r²SCAN gives ordered V3W0.75Mo0.25 (P4/mmm, No. 123) a magnetization of 0.22 T and a spin polarization ratio at the Fermi level of -27 %.